Simulation summary

Formula	Symmetry	Theory	Remark	Result
LuYAl2O6	Pmc21	r²SCAN	-	D_calc 6.84 g/cm³; energy relative to the most stable decomposition products 10 meV atom⁻¹; cohesion energy 6.89 eV/atom
Sr2InI4Br	I4/mcm	HSE06	-	calculated E_g (direct) 3.64 eV
Li2ZrF6	P42/mnm	r²SCAN	without LO-TO splitting	highest phonon wavenumber at q = 0 (without LO–TO splitting) 619 cm^-1
RbK(N3)2	P4/nbm	HSE06	-	calculated E_g (direct) 5.44 eV